Computed values

Crystal, Space group, System, Method, Result
In3AlN3P, P3m1, -, LDA, density of states N(E) averaged over approximately EF ± 0.4 eV 0.095 states/eV per atom
MnCo2Ge, Fm-3m, "Fe substituting for Mn, 1 in 8", r2SCAN, density of states N(E) averaged over approximately EF ± 0.4 eV 0.346 states/eV per atom; spin polarisation of the electronic states near the Fermi level 55.58 %; net spin magnetisation per cell 41.08 μB; max. atomic spin moment ms 3.282 μB